crystal & symmetry & case & functional & result \\
\hline
BaAg2HfSe3S & P1 & - & r2SCAN meta-GGA & mean electron mass 0.65 m_e \\
rutile GeO2 & P42/mnm & -1% uniaxial strain along [001] & DFT (PBEsol) & energy relative to the unstrained cell 1.256 meV/atom; uniaxial stress, positive in tension -4.274 GPa \\